DFT results

When FeGe3La (I4mm) is calculated with r²SCAN, the largest site-resolved magnetic moment is 1.71 μB, the magnetisation μ0M is 0.14 T, the magnitude of the spin polarization at the Fermi level is 6 % and the ferromagnetic stabilization energy relative to the lowest competing magnetic order is 47 meV per magnetic atom. When F6VZr (R-3) is calculated with HSE06, the calculated energy band gap is 3.32 eV. When F4NiRb2 (I4/mmm) is calculated with r2SCAN+rVV10, the ΔEf is -2.76 eV/atom. We ran r²SCAN on CuPt2Th (P63/mmc) and found that its total magnetic moment per atom is 0.00 μ_B/atom. We ran r2SCAN+U+rVV10 on Cs2F9Mn2Rb (C2) and found that its calculated energy band gap is 1.28 eV. We ran r²SCAN on Ga4NbO8 (C2/m) and found that its total magnetic moment per atom is 0.00 μ_B/atom. We ran PBE on BaTe (Cmcm) and found that its calculated direct band gap is 1.36 eV. When Cd3Te4Tl2 (C2/c) is calculated with r2SCAN+rVV10, the ΔEf is -0.41 eV/atom.